Simulation summary

Crystal; Symmetry; Case; Method; Result
YbAl2Ge2; -; (0001)-oriented slab, t ≈ 14 Å, outermost Al atoms replaced with In; DFT (PBEsol); "mean distance to the nearest neighbour 2.624 Å; height between the outermost atoms 11.98 Å; distance from a replaced site to the nearest atom of the rest of the film 2.568 Å"
monoclinic Ca2VMnO7; Cm; neutral O-site vacancy (site 2 of 5), 33-atom supercell; PBEsol+U; "net spin moment of the cell 8 μB; largest spin moment on one atom 2.863 μB"